Computed values

gas-phase dissociative electron attachment e⁻ + InMe(OMe)2 → InMe(OMe) + OCH3⁻ by B2GP-PLYP-D3(BJ)//ωB97X-D3(BJ) (remark: not checked against measurements) -> thermochemical threshold energy at 0 K 1.58 eV
the gas-phase ion-pair formation e⁻ + InMe(O2CH) → InMe⁺ + O2CH⁻ + e⁻ by r2SCAN-D4//ωB97X-D3(BJ) (remark: not checked against measurements) -> thermochemical threshold energy at 0 K 7.00 eV
reaction SnCl₄(py)(g) + e⁻ → SnCl₄⁻(g) + C5H5N(g), py: pyridine by B2GP-PLYP-D3(BJ)//ωB97X-D3(BJ) (remark: not checked against measurements) -> thermochemical threshold energy at 0 K -1.71 eV
the gas-phase dissociative ionization e⁻ + Co(CO)2(NO)(NCMe) → Co(CO)(NO)(NCMe)⁺ + CO + 2 e⁻, NCMe: acetonitrile by B2GP-PLYP-D3(BJ)//ωB97X-D3(BJ) (remark: not checked against measurements; an electronic state is unsure) -> thermochemical threshold energy at 0 K 8.43 eV
gas-phase dissociative electron attachment e⁻ + BCl(NMe3) → BCl⁻ + NMe3 by B2GP-PLYP-D3(BJ)//ωB97X-D3(BJ) (remark: not checked against measurements) -> thermochemical threshold energy at 0 K 0.62 eV
Cl⁻ formation from gaseous BCl₃(OH₂) by electron-induced ion-pair dissociation, leaving BCl₂(OH₂)⁺ by B2GP-PLYP-D3(BJ)//ωB97X-D3(BJ) (remark: not checked against measurements) -> thermochemical threshold energy at 0 K 7.01 eV
gas-phase dissociative ionization e⁻ + MoOCl(OiPr) → MoCl(OiPr)⁺ + O + 2 e⁻ by PBE0-D3(BJ)//ωB97X-D3(BJ) (remark: not checked against measurements) -> thermochemical threshold energy at 0 K 13.72 eV
gas-phase dissociative ionization e⁻ + GaBr3(SMe2) → GaBr2(SMe2) + Br⁺ + 2 e⁻ by PBE0-D3(BJ)//ωB97X-D3(BJ) (remark: not checked against measurements) -> thermochemical threshold energy at 0 K 15.48 eV